Within r²SCAN, the 10 non-hydroxyl O atoms (those within 4 Å of the defect) at interstitial H (charge +1; as a hydroxyl; nearest metals In at 2.5 Å, Zn at 2.6 Å, Zn at 2.8 Å, Ga at 2.9 Å and Zn at 3.2 Å) in a-InGaZnO$_4$ at a low density of 5.53 g/cm³ (remark: not checked against measurements; a learned potential made the glass; without the cell's charged background, about 0.2 eV higher per unit of positive charge) is found to have a mean initial-state O 1s binding-energy shift (relative to the same atoms without the defect) of 0.04 eV. an unsupported 6-cation-layer slab model of the (11$\bar{2}$0) surface of α-Ga$_2$O$_3$ (corundum, R$\bar{3}$c) (hkl in the 5.0 × 5.0 × 13.4 Å cell setting, 4 H$_2$O/39 Å² adsorbed on each face) was studied in one-shot HSE06 on r2SCAN+rVV10 orbitals and geometries (remark: not checked against measurements; some molecules are loosely bound and turn easily; sensitive to the arrangement of H; the k-mesh can miss a band edge), where its electron affinity (from the bulk band edge, face with the higher vacuum level) equals 3.54 eV and its electron affinity (from the bulk band edge, face with the lower vacuum level) equals 3.51 eV. Within r²SCAN, an O atom (neighbours Zn at 1.99 Å (which has 4 O), In at 2.08 Å (5 O), In at 2.08 Å (5 O); 2.75 Å from the defect) at an O vacancy (charge 0; the missing O was bonded to 1 In and 2 Ga; nearest metals Ga at 1.6 Å, Ga at 1.6 Å, In at 2.1 Å, Zn at 3.2 Å and In at 3.2 Å) in amorphous oxide with a metal composition of In:Ga:Zn = 2:1:1 (remark: such values missed their lab check; a learned potential made the glass; the sign means little, as η is near 1) is found to have a quadrupole coupling C_Q of ¹⁷O of -3.55 MHz and a field-gradient asymmetry η of 0.97. Within r2SCAN+rVV10, HfCl4 adsorbed on a full inhibitor layer of pentanenitrile (bound by BuCN → C5H8N* + ½ H2; 2.5 per nm²) on clean (0001) surface of ruthenium (in-plane cell area 1.57 nm²) (remark: not checked against measurements; the inhibitors move aside, over an unknown barrier) is found to have a molecular adsorption energy (negative if bound) of -2.29 eV. a two-atom system of uncharged C and Ca in free space (energetically lowest electronic state obtained) was studied in scalar-relativistic r2SCAN, where its highest occupied orbital energy (0.8 Å apart) equals -4.88 eV, its highest occupied orbital energy (0.9 Å apart) equals -4.94 eV, its highest occupied orbital energy (1 Å apart) equals -4.91 eV, its highest occupied orbital energy (1.1 Å apart) equals -4.72 eV, its highest occupied orbital energy (1.2 Å apart) equals -4.38 eV and its highest occupied orbital energy (1.3 Å apart) equals -4.00 eV. The reaction MoCl5 → MoCl5* (between the inhibitors) at a full inhibitor layer of pivalic acid (bound by tBuCOOH → C5H9O* + O* + ½ H2; 2.6 per nm²) on clean (110) surface of molybdenum (in-plane cell area 1.54 nm²) was studied in optB88-vdW//r2SCAN+rVV10 (remark: not checked against measurements; the adsorbed precursor is ionized, so this holds only at about one per cell; the top may be a constrained point on the way into the layer), where its activation barrier (from the adsorbed state) equals 0.40 eV. Within r²SCAN, a carbon interstitial ($\mathrm{C_{i}}$) in α-alumina (defect charge of 0) (remark: such values missed their lab check) is found to have an initial-state O 1s binding-energy shift from the perfect crystal (one atom 1.3 Å from the defect's centre) of 0.86 eV, an initial-state O 1s binding-energy shift from the perfect crystal (one atom 2.4 Å from the defect's centre) of 0.13 eV, an initial-state O 1s binding-energy shift from the perfect crystal (one atom 2.5 Å from the defect's centre, the lower in value of 2 sorts there) of -0.12 eV, an initial-state O 1s binding-energy shift from the perfect crystal (one atom 2.5 Å from the defect's centre, the higher in value of 2 sorts there) of 0.31 eV, an initial-state O 1s binding-energy shift from the perfect crystal (one atom 2.6 Å from the defect's centre) of -0.19 eV and an initial-state O 1s binding-energy shift from the perfect crystal (one atom 2.7 Å from the defect's centre, the lower in value of 2 sorts there) of -0.01 eV. the electron-attachment-induced fragmentation of vapor-phase SnH$_2$(SiH$_3$) into SnH(SiH$_3$)⁻ and neutral H was studied in B2GP-PLYP-D3(BJ)//ωB97X-D3(BJ) (remark: not checked against measurements), where its thermochemical threshold energy at 0 K equals 0.53 eV. the gas-phase reaction GeCl3(NEt2) → GeHCl3 + EtN=CHMe was studied in transition-state theory on ωB97M(2)//PBE0-D3(BJ) (remark: not checked against measurements), where its log10 of the high-pressure rate constant in s⁻¹ (200 °C) equals -18.1, its log10 of the high-pressure rate constant in s⁻¹ (300 °C) equals -12.6 and its log10 of the high-pressure rate constant in s⁻¹ (400 °C) equals -8.8. Within r2SCAN ΔSCF on r2SCAN+rVV10 geometries, an F atom (bonded to S, and to Hf of the surface) of intact adsorbed SF6 on hydroxylated monoclinic HfO$_2$($\bar{1}$11) surface (2.3 terminal OH/nm², 2.3 bridging OH/nm²) (adsorption density 0.76 nm⁻²) (remark: not checked against measurements; less sure, as electrons probably drifted into a level that the hole pulls down) is found to have a core-level F 1s binding-energy shift (relative to F bonded to S in gaseous SF6) of -1.04 eV and a final-state (screening) part of the F 1s shift (relative to F bonded to S in gaseous SF6) of -1.57 eV. Within GGA-PBEsol, Ti on B's site in cubic BAs (space group F-43m) (neutral, 1 unpaired electron, Ti relaxed off the site, like an interstitial beside a vacancy) (remark: its small supercell probably lowers the symmetry; rough, as its electronic state depends on the k-points) is found to have a distance from Ti to B (the nearest B among the neighbors of Ti and of its starting site) of 2.16 Å, a distance from Ti to B (the 2nd nearest B among the neighbors of Ti and of its starting site) of 2.17 Å, a distance from Ti to B (the 3rd nearest B among the neighbors of Ti and of its starting site) of 2.19 Å, a distance from Ti to As (the nearest As among the neighbors of Ti and of its starting site) of 2.40 Å, a distance from Ti to As (the 2nd nearest As among the neighbors of Ti and of its starting site) of 2.41 Å and a distance from Ti to As (the 3rd nearest As among the neighbors of Ti and of its starting site) of 2.43 Å. the gas-phase dissociative ionization e⁻ + TiMeCl2 → TiCl2 + CH3⁺ + 2 e⁻ was studied in CCSD(T)//ωB97X-D3(BJ) (remark: not checked against measurements), where its thermochemical threshold energy at 0 K equals 12.40 eV. Within harmonic transition-state theory on optB88-vdW//rev-vdW-DF2, the reaction CH2CH* → CH2* + CH* on W(110) (remark: the same calculation in rev-vdW-DF2 missed its lab check on barriers) is found to have a log10 of the forward rate constant in s⁻¹ (200 °C) of 4.8, a log10 of the forward rate constant in s⁻¹ (300 °C) of 6.3, a log10 of the forward rate constant in s⁻¹ (400 °C) of 7.4 and a log10 of the backward rate constant in s⁻¹ (300 °C, per site at unit coverages) of -0.2. The reaction O-[C3H9Si]* + CoCp2 → O-Co(C5H5)* + [C3H9Si]C5H5 (CoCp2 = bis(cyclopentadienyl)cobalt) at a full inhibitor layer of (dimethylamino)trimethylsilane (bound by SiMe3(NMe2) + H* → SiC3H9* + C2H7N; 0.7 per nm²) on model SiOCH: methylated a-SiO$_2$, 2.8 Si-CH$_3$ nm⁻², 1.4 OH nm⁻² (in-plane cell area 1.45 nm²) was studied in r2SCAN+rVV10 (remark: not checked against measurements; a higher saddle may lie on the way; from a constrained structure, not a true saddle; one patch of a glass that a learned potential made; the slab may have a lower form), where its transition-state energy (relative to the separated reactants) equals 2.29 eV and its activation barrier (from the adsorbed state) equals 2.88 eV. Within PBE0-D3(BJ)//ωB97X-D3(BJ), the gas-phase oxidative addition Ir(hfac)(CO)2 + H2 → IrH2(hfac)(CO)2 (hfac: hexafluoroacetylacetonate) (remark: the same calculation in ωB97M-V missed its lab check on activation energies) is found to have an activation enthalpy at 298 K (from separated reactants, singlet path) of 85.9 kJ/mol. Within a collision-limit estimate on ωB97M(2)//PBE0-D3(BJ), the gas-phase reaction TiCp(OiPr)3 → TiCp(OiPr)2 + OiPr (remark: not checked against measurements) is found to have a log10 of an upper bound on the high-pressure rate constant in s⁻¹ (200 °C) of -21.0, a log10 of an upper bound on the high-pressure rate constant in s⁻¹ (300 °C) of -13.8 and a log10 of an upper bound on the high-pressure rate constant in s⁻¹ (400 °C) of -8.7. Within RPBE on rescaled rev-vdW-DF2 geometries, Ru/Si-terminated RuSi(110) (CsCl structure) with one Si atom at a depth of 4.2 Å replaced by W (remark: the same calculation in rev-vdW-DF2 missed its lab check on pure metals) is found to have a substitution energy (W taken from solid W, Si returned to solid Si) of 2.08 eV. a two-atom system of uncharged H and V in free space (CM-frame energies, classical scattering off the repulsive wall of the lowest electronic state found) was studied in scalar-relativistic CCSD(T) (remark: not checked against measurements), where its momentum-transfer cross section (at 100 eV) equals 0.784 Å², its momentum-transfer cross section (at 300 eV) equals 0.355 Å², its momentum-transfer cross section (at 1000 eV) equals 0.114 Å² and its momentum-transfer cross section (at 3000 eV) equals 0.0309 Å². Within GGA-PBEsol, the band of the symmetric N-H stretch of weakly hydrogen-bonded NH2 bonded to Al (6 modes per cell) at the reacting site before the step N-H* + MoO2Cl2 → N-MoO2Cl* + HCl on AlN(10-10), with one NH2 on each top Al and one H on each top N (0.9 nm² cell) (remark: not checked against measurements) is found to have an infrared intensity (per cell, field normal to the surface) of 0.9 km/mol. Within LC-ωPBE-D3(BJ)/SMD//B3LYP-D4, the acid hydrolysis of the Si-O bond in the silicon oxynitride cluster model Si(NH$_2$)(OH)$_2$-OSiH$_3$ by aqueous H$_3$O⁺ (plus 3 explicit H2O, etchant conc. 1 M, proceeding associatively) (remark: this method missed its lab check; probably overstates the barrier, as another protonated group would leave first) is found to have a Gibbs energy barrier at 25 °C (largest rise from the reactants or any minimum reached first) of 31.7 kJ/mol and a log10 of the Eyring rate per bond in s⁻¹ (25 °C, 1 mol/L of etchant) of 7.2. Within r2SCAN+rVV10, the reaction O-H* + Ru(EtCp)(dmpd) → O-Ru(EtCp)* + Hdmpd (Ru(EtCp)(dmpd) = (2,4-dimethylpentadienyl)(ethylcyclopentadienyl)ruthenium) on beta-Si$_3$N$_4$ (0001) with 6.0 OH and 6.0 NH groups per nm² (in-plane cell area 1.50 nm²) (remark: not checked against measurements; the slab has a lower form) is found to have a reaction energy (from the separated reactants to the adsorbed products) of -0.44 eV, a reaction energy (from the separated reactants to the separated products) of 1.26 eV and a desorption energy of the gaseous product of 1.70 eV. Within r²SCAN, the (011) twin boundary in MnP-type NiSi with interstitial fluorine (boundary loaded with 1.51 solute atoms per nm²) (remark: not checked against measurements) is found to have a segregation energy from the same sort of site in bulk NiSi (negative if bound) (most stable site) of -0.55 eV. arsenic-substituted GaN in the wurtzite structure at an anion-site concentration of 8.33% (fully relaxed Ga$_{48}$N$_{44}$As$_4$ supercell) was studied in r2SCAN+rVV10 (remark: not checked against measurements), where its electromechanical coupling kt² equals 1.5 %. An S atom (in CH3O2S; bonded to 2 O and C) of reacted MeSO3H (split into CH3O2S (on Ti) and OH (on Ti)) on bare TiN(100) surface (adsorption density 0.86 nm⁻²) was studied in PBEsol ΔSCF on r2SCAN+rVV10 geometries (remark: its lab check passed, but had no case like this; other products may be lower), where its core-level S 2p3/2 binding energy (from the Fermi level, calibrated to one measured line) equals 166.74 eV. Within r²SCAN, a freestanding 1.18-nm-thick (111)-oriented thin film of cubic scandium trialuminide (Al$_3$Sc) (space group Pm$\bar{3}$m) (5 layers of atoms, upper face decorated with ordered oxygen adatoms at an areal density of 3.5 nm⁻²) is found to have a height of O above the film's highest atom of 0.78 Å, a shortest distance from adsorbed O to Al of 1.82 Å and a shortest distance from adsorbed O to Sc of 2.04 Å. Within ωB97X-D3(BJ), gaseous SiH2ClI⁻ (doublet, anion of: chloroiodosilane) is found to have a Hirshfeld spin population on the Cl atom of 0.14 and a Hirshfeld spin population on the I atom of 0.23. the splitting of Al(CH$_3$)F* into AlF* and CH$_3$* on the Al$_3$Ti(110) surface with aluminum as the outermost layer was studied in harmonic transition-state theory on RPBE//rev-vdW-DF2, where its log10 of the forward rate constant in s⁻¹ (200 °C) equals 6.9, its log10 of the forward rate constant in s⁻¹ (300 °C) equals 7.9, its log10 of the forward rate constant in s⁻¹ (400 °C) equals 8.6 and its log10 of the backward rate constant in s⁻¹ (300 °C, per site at unit coverages) equals 11.9. Ni on Al's site in Ni5Al3 (space group Cmmm) (site of multiplicity 2 and symmetry mmm, with the a axis shorter than b) was studied in r²SCAN, where its relaxation volume (128-site supercell) equals -3.7 Å³ and its Bader charge of the antisite Ni atom equals -0.37 e. the gas-phase reaction [YF3]2 → 2 YF3 was studied in r2SCAN-D4//PBE0-D3(BJ) (remark: not checked against measurements), where its dissociation enthalpy at 298 K equals 251.2 kJ/mol. the elementary step CH$_3$CH(CH$_2$)NCHCNC(CH$_2$)CH$_2$* → CH$_3$CH(CH$_2$)NCHCNCCH$_2$* + CH$_2$* on Ni-terminated δ-phase Ni$_2$Si(100) (b < a < c setting) was studied in RPBE//rev-vdW-DF2, where its activation barrier from the adsorbed reactant equals 1.32 eV. Within r²SCAN, substitutional silicon on the tungsten site (SiW) in hexagonal tungsten carbide (WC) (space group P$\bar{6}$m2) is found to have a Bader charge of Si of 1.76 e, a magnetic moment of Si of 0.0 μB, a relaxation volume of -1.5 Å³, a shortest Si-C distance of 2.14 Å and a shortest Si-W distance of 2.73 Å. V_O with added N near the a-Al$_2$O$_3$/a-InGaZnO$_4$ interface (z = 1.6 Å into amorphous InGaZnO$_4$, with z = 0 at interface 2) was studied in TASK (remark: one site in one model; a metastable level in HSE06; the glass itself may hold the carrier; includes a wider rearrangement of the stack; the same calculation in HSE06 missed its lab check), where its transition level above valence band of amorphous InGaZnO4 (+2/+1) equals 0.74 eV.